| compound | symmetry | case | theory | atomic volume [Å^3/atom] |
|---|---|---|---|---|
| B3PAsSb | Imm2 | at 6 GPa | PET-MAD-S 1.6 (machine-learned potential) | 13.7 |
| In4SSe5 | C2/m | - | GGA-PBEsol | 25.0 |